1. NiBr2 (#166), isolated sheet, 2-layer slab: HSE03 ionisation energy 7.21 eV
2. ordered GaP0.8As0.2 (#160), (11-20) slab, film thickness 5.8 Å: r2SCAN meta-GGA ionisation energy 5.52 eV
3. wurtzite BP (P63mc), (11-20) surface, 4.7 Å film: DFT-LDA ionisation energy 5.88 eV
4. InBi, (110) film, about 10 Å thick: r2SCAN meta-GGA ionisation energy 4.31 eV
5. C, P_C defect in a sheet, 1 in every 32 substituted: r2SCAN+D3(BJ) ionisation energy 4.62 eV
6. InAlPAs (R3m), (11-20) surface, 4.1 Å film: WC ionisation energy 5.46 eV
7. Si2CGe (#31), (100) slab, film thickness 8.4 Å: r2SCAN meta-GGA ionisation energy 5.09 eV
8. Mo2AlKO8 (#164), (10-10) slab, film thickness 9.7 Å: HSE06@PBE ionisation energy 7.55 eV
9. ordered Si0.5Ge0.25Sn0.25 (#156), (11-20) slab, H-capped slab of thickness 8.2 Å: DFT (PBE) ionisation energy 4.76 eV
10. β-cristobalite SiO2 (#122), (110) slab, film thickness 8.8 Å: DFT (PBE) ionisation energy 8.16 eV [experiment: SiO2 (amorphous): ionisation energy 9.4 eV]
11. ordered Sn0.5Ge0.5Sb2Te4 (#12), isolated sheet, 1-layer slab: DFT (PBE) ionisation energy 4.52 eV
12. HgZn4Se4Te (Imm2), (100) surface, 6.3 Å film: r2SCAN+D4 ionisation energy 5.62 eV
13. Cd2BaP2 (#164), (10-11) slab, film thickness 10.3 Å: PBE0@PBE ionisation energy 4.35 eV
14. P2Te3 (Pnma), (010) surface, 3.8 Å film: DFT (PBE) ionisation energy 5.00 eV
15. ordered SrSe0.5S0.5 (#123), (110) slab, film thickness 15.5 Å: HSE06@PBE ionisation energy 5.22 eV
16. ordered InSe0.5S0.5, isolated sheet: DFT-LDA (remark: doubtful) ionisation energy 6.46 eV